formula & symmetry & case & functional & remark & result \\
\hline
C-type lanthanum sesquioxide & - & Mg dopant on a La site, on the 8a site with 6 O neighbours at a mean 2.45 Å & DD-RSH-CAM & a further charge may be stable; this method missed its lab check & most positive stable charge state 2 e; minimum stable charge q$_{min}$ -1 e \\
cobalt metal (Co) & P6$_3$/mmc & in biaxial tension in (10-10), equal strains in the plane, free along its normal & GGA-PBEsol & - & lowest phonon frequency at 6% biaxial strain (small-supercell wavevectors, translational modes excluded, negative if imaginary) 1.90 THz \\
amorphous InGaO_x (In/Ga = 1/2) & - & Ga atom (bonded to 4 O at 1.81 to 1.88 Å), defect-free, quenched sample 6 & HSE06 on r2SCAN geometries & such values missed their lab check; a learned potential made the glass & ⁷¹Ga C_Q 25.8 MHz \\
hydroxylated monoclinic HfO2(001), with 7.6 bridging OH per nm², then modified (OH replaced by F: 0.9 per nm²) & - & recoil ejection of Hf from the surface, kick along the outward normal to the Hf atom, which has 5 Hf-O and 1 Hf-F bonds to the surface and lies 1.75 Å below the highest atom, 1.06 nm² cell at 0 K & r2SCAN molecular dynamics & not checked against measurements; may be off, as the trajectory didn't conserve energy well; it passes close to another atom & threshold kick energy for the Hf to escape as HfFO(OH) 17.0 eV \\
the reaction Ti(N(CH3)2)3(Cp)* + H* → Ti(N(CH3)2)3* + CpH* on Si-terminated TiSi(210) (axes b < c < a) & - & - & r2SCAN+rVV10//rev-vdW-DF2 & the same calculation in rev-vdW-DF2 missed its lab check; the path may rise further; a lower path, on which other bonds change too, may exist; an H atom lies under the surface at this top, so a lower path may exist; only an estimate, as no saddle converged & barrier height from the separately adsorbed reactants 1.01 eV \\
the reaction NH* + O* → OH* + N* on Si-terminated CoSi2(111) precovered with 9.9 N per nm² & - & 1.12 nm² cell & harmonic transition-state theory on rev-vdW-DF2 & this method missed its lab check on clean surfaces' barriers; the surface itself rearranges; the layer rearranges into a higher form than its reference, and a lower one may exist; the program warned about an electronic state; may include a further rebuilding of the surface & log10 of the reverse rate constant in s⁻¹ at 300 °C, per site at unit coverages 9.3 \\
α-quartz SiO2(10-10) with 7.6 vicinal silanols per nm² & - & surface O atom (bonded to H, and to O of the adsorbate; accepting an H bond from O, donating an H bond to O; 0.5 Å above the adsorbate-free surface's top heavy atom) beside reacted atomic O (turned into HO2 (with OH from the slab, on Si)), coverage 0.76 per nm² & r2SCAN ΔSCF on r2SCAN+rVV10 geometries & its lab check passed, but had no case like this; other products may be lower; less sure, as electrons probably drifted into a level that the hole pulls down & O 1s core ionization energy (relative to the vacuum level of the surface with no adsorbate, calibrated using one experimental peak) 539.79 eV; E$_B$(O 1s) − E$_B$(substrate O 1s) 1.68 eV; ΔBE_final(O 1s) vs. substrate peak 0.09 eV \\
4H-carborundum & P6$_3$mc & complex formed by a vanadium dopant on a Si site and F at an interstitial site, 4H polytype, charge -2, spin 1, on the hexagonal site of Si, about Cs symmetry, nucleus: V with 1 F at 1.92 Å and 4 C at 2.03 to 2.09 Å, part of the defect and with the most spin & PBEsol on HSE06 geometries & not checked against measurements & vanadium-51 quadrupolar coupling C$_Q$ 9.45 MHz \\
Al$_8$SbAs$_7$ & F$\bar{4}$3m & F dopant on a Sb site, an ordered alloy & r2SCAN with HSE06 band edges & - & (2+/0) charge transition level above the VBM 0.65 eV; (2+/0) charge transition level below the CBM 1.00 eV \\
AlSb:C (F-43m, [C] = 1.1×10²¹ cm⁻³, 6.25% of the Sb sublattice) & - & periodic array of neutral dopants, at the undoped r2SCAN+rVV10 lattice, no spin-orbit coupling & r²SCAN & not checked against measurements & band velocity at E$_F$ normalised to the undoped value after correction for band folding by the dopant array 0.99; unfolded spectral weight at the Fermi level 79 %; projection of the band onto C atoms at the Fermi surface 0.7 %; pre-doping band weight on the replaced atom at E$_F$ 5.4 % \\
tantalum(III) nitride (TaN) & P$\bar{6}$m2 & vacancy-assisted Ca migration, on Ta's site, paired with a vacancy of Ta & optB86b-vdW on r2SCAN geometries & not checked against measurements; a structure wasn't relaxed in its final electronic state; activation energies built on it missed their lab check & in-plane migration barrier, (001) plane 3.80 eV; upper bound on the barrier to 3D long-range migration, E$_m$ 4.14 eV; peak energy of the highest impurity–vacancy exchange step, measured from the most strongly bound impurity–vacancy pair 1.10 eV \\
wurtzite zinc monoxide & - & Te dopant on an O site, charge +1, spin 1/2, about C1 symmetry, nucleus: O with 4 Zn at 1.95 to 1.99 Å, 3.42 Å from the atom with the most spin & HSE & - & ¹⁷O A$_{iso}$ -11.8 MHz; ¹⁷O anisotropic HFCC A$_{aniso}$ (A∥ = A$_{iso}$ + 2A_aniso) -5.79 MHz; ¹⁷O quadrupole coupling constant -1.07 MHz; EFG asymmetry (V$_{xx}$ − V$_{yy}$)/V$_{zz}$ 0.29; net unpaired spin inside the atomic Voronoi polyhedron 0.035 electrons; net s-electron spin within the atom's projector augmented-wave sphere 0.002 electrons \\
wurtzite aluminium nitride & - & vanadium dopant on an Al site, charge 0, spin 1, about C3v symmetry, nucleus: Al with 4 N at 1.88 to 1.90 Å, 3.12 Å from the atom with the most spin, mean of 3 alike & HSE & - & ²⁷Al nuclear quadrupole coupling constant (NQCC) 1.90 MHz; EFG asymmetry (V$_{xx}$ − V$_{yy}$)/V$_{zz}$ 0.47; net unpaired spin inside the atomic Voronoi polyhedron 0.005 electrons; net s-electron spin within the atom's projector augmented-wave sphere 0.001 electrons; p-orbital spin population in the atom's PAW sphere 0.002 electrons; N$_d$↑ − N$_d$↓ in the atom's PAW sphere 0.001 electrons \\
SiO$_2$ (nitrided) on SiC (4H polytype, polar planes) & - & C atom (bonded to 4 Si at 1.81 to 1.87 Å; 2.8 Å from the defect's centre; 1.5 Å into the 4H-SiC from the interface at the Si face (0001) of 4H-SiC) at interstitial H (charge -1; 0.7 Å into the amorphous SiO2 from the interface at the Si face (0001) of 4H-SiC) in a stack & HSE06 ΔSCF & atoms' shifts narrowly missed their lab check; one small model of the interface & C 1s core-level shift relative to the mean binding energy inside defect-free 4H-SiC -1.00 eV \\
ZrO$_2$:Ca,W (3.12 and 3.12 cat%, respectively) in the monoclinic P21/c phase & - & stress-free, one quasi-random Zr30CaWO64 cell & r2SCAN+rVV10 & - & effective coordination number of calcium 6.8; mean interatomic distance from Ca to its bonded neighbors 2.291 angstrom; effective coordination number of zirconium 6.7; mean interatomic distance from Zr to its bonded neighbors 2.140 angstrom; effective coordination number of tungsten 6.3; mean interatomic distance from W to its bonded neighbors 1.973 angstrom \\
interstitial Cu atom close to the interface between SiO$_2$ and Si(001) (model no. 2) & - & 2.7 Å into the Si from interface 1, bonded to 1 O + 6 Si at charge +1, bonded to 1 O + 1 Si at charge -1 & HISS & one site in one model; includes a wider rearrangement of the stack; its depth differs with its charge & effective correlation energy U for defect charge q = 0 -0.58 eV \\